First-principles data

formula  space group  system  theory  remark  substitution energy [eV]
GeSb$_{2}$Se$_{2}$Te$_{2}$  Cm, #8  $\mathrm{I_{Te}}$ center (next to 3 Ge and 3 Sb), 1 of 12 replaced  DFT (LDA)  doubtful: it includes the strain energy of another functional's geometry  0.00